{"formula": "rhombohedral InAl4PAs4", "sg": "R3m, no. 160", "case": "germanium-for-arsenic substitution (Ge_As) (site 3 of 4), sublattice concentration 1/16", "xc": "r2SCAN", "energy of substitution [eV]": 1.97}
{"formula": "monoclinic ScHfTe4", "sg": "P2/m, no. 10", "case": "titanium-for-hafnium substitution (Ti_Hf), sublattice concentration 1/4", "xc": "GAM", "remark": "doubtful: it includes the strain energy of another functional's geometry", "energy of substitution [eV]": 0.36}
{"formula": "orthorhombic Ta5GaSi2", "sg": "Fmmm, no. 69", "case": "tin-for-gallium substitution (Sn_Ga), sublattice concentration 1/4", "xc": "MACE-MPA-0 (machine-learned potential)", "energy of substitution [eV]": 0.91}
{"formula": "monoclinic Sr3Cu2Ga7", "sg": "C2/m, no. 12", "case": "manganese-for-copper substitution (Mn_Cu), sublattice concentration 1/6", "xc": "r2SCAN", "energy of substitution [eV]": 0.06}
{"formula": "cubic PdAl", "sg": "P2_13, no. 198", "case": "cobalt-for-palladium substitution (Co_Pd), sublattice concentration 1/16", "xc": "PBEsol", "energy of substitution [eV]": 1.26}
{"formula": "rhombohedral MoAl5", "sg": "R-3c, no. 167", "case": "bismuth-for-molybdenum substitution (Bi_Mo), sublattice concentration 1/8", "xc": "HSE06", "energy of substitution [eV]": 5.50}
{"formula": "Pb2STe", "sg": "Pmc21", "case": "In substituting for Pb (6-fold site), 1 in 16", "xc": "r2SCAN", "energy of substitution [eV]": 0.56}
{"formula": "Ca2Mg3Ag", "sg": "P63/mmc", "case": "Pb substituting for Ag, 1 in 6", "xc": "PBEsol", "energy of substitution [eV]": -0.51}
{"formula": "NbCoGe", "sg": "F-43m", "case": "Zr substituting for Nb, 1 in 8", "xc": "SevenNet-l3i5 (machine-learned potential)", "energy of substitution [eV]": -0.96}
{"formula": "hexagonal Pt2Zn3Ge2", "sg": "P6_3/mmc, no. 194", "case": "indium-for-zinc substitution (In_Zn) (9-fold site), sublattice concentration 1/18", "xc": "r2SCAN+SOC", "energy of substitution [eV]": 0.88}
{"formula": "cubic indium monotelluride (InTe)", "sg": "Fm-3m, no. 225", "case": "bismuth-for-indium substitution (Bi_In), sublattice concentration 1/16", "xc": "r2SCAN", "remark": "doubtful", "energy of substitution [eV]": 0.64}
{"formula": "trigonal ordered Ga0.5Al0.5As", "sg": "P-3m1, no. 164", "case": "zinc-for-gallium substitution (Zn_Ga), sublattice concentration 1/9", "xc": "MACE-MPA-0 (machine-learned potential)", "energy of substitution [eV]": 0.22}
{"formula": "orthorhombic Rh4CuAl3", "sg": "Pmmm, no. 47", "case": "cobalt-for-rhodium substitution (Co_Rh) (next to 8 Al and 6 Rh), sublattice concentration 1/16", "xc": "HSE06", "energy of substitution [eV]": 2.01}
{"formula": "hexagonal Sc5Si3", "sg": "P6_3/mcm, no. 193", "case": "indium-for-scandium substitution (In_Sc) (8-fold site), sublattice concentration 1/30", "xc": "SevenNet-l3i5 (machine-learned potential)", "energy of substitution [eV]": 1.55}
{"formula": "triclinic In5Al2P7", "sg": "P1, no. 1", "case": "cadmium-for-indium substitution (Cd_In) (site 3 of 5), sublattice concentration 1/10", "xc": "LDA", "remark": "doubtful: it includes the strain energy of another functional's geometry", "energy of substitution [eV]": 1.02}
{"formula": "triclinic Ga8Te2Se5S", "sg": "P1, no. 1", "case": "bismuth-for-tellurium substitution (Bi_Te) (site 2 of 2), sublattice concentration 1/4", "xc": "SOGGA", "remark": "doubtful: it includes the strain energy of another functional's geometry", "energy of substitution [eV]": 1.03}
{"formula": "rhombohedral bismuth ferrite", "sg": "R3c, no. 161", "case": "tantalum-for-iron substitution (Ta_Fe), sublattice concentration 1/6", "xc": "LDA", "remark": "doubtful: it includes the strain energy of another functional's geometry", "energy of substitution [eV]": -4.05}
{"formula": "trigonal Hf2Pd3In", "sg": "P-3m1, no. 164", "case": "cadmium-for-indium substitution (Cd_In), sublattice concentration 1/6", "xc": "rev-vdW-DF2", "remark": "doubtful: it includes the strain energy of another functional's geometry", "energy of substitution [eV]": 0.28}
{"formula": "monoclinic MgCdZnO3", "sg": "C2/m, no. 12", "case": "yttrium-for-magnesium substitution (Y_Mg), sublattice concentration 1/6", "xc": "PBEsol", "energy of substitution [eV]": -1.58}
{"formula": "tetragonal Mg2Ir5CuB2", "sg": "P4/mbm, no. 127", "case": "platinum-for-iridium substitution (Pt_Ir) (4-fold site), sublattice concentration 1/20", "xc": "optPBE-vdW", "energy of substitution [eV]": -0.12}
{"formula": "In4Al2N5P", "sg": "P3m1", "case": "O substituting for N (site 5 of 5), 1 in 15", "xc": "MACE-MPA-0 (machine-learned potential)", "energy of substitution [eV]": -2.48}
{"formula": "tetragonal Ag5Cu3", "sg": "P4mm, no. 99", "case": "iron-for-copper substitution (Fe_Cu) (site 1 of 3), sublattice concentration 1/12", "xc": "PET-OMat-S (machine-learned potential)", "energy of substitution [eV]": 0.82}
{"formula": "Si5C", "sg": "P-4m2", "case": "B substituting for C, 1 in 8", "xc": "PET-MAD-S 1.6 (machine-learned potential)", "energy of substitution [eV]": -0.39}
{"formula": "tetragonal ordered Cs0.5Li0.5Cl", "sg": "P4/nmm, no. 129", "case": "bromine-for-chlorine substitution (Br_Cl) (6-fold site), sublattice concentration 1/16", "xc": "r2SCAN", "energy of substitution [eV]": 0.39}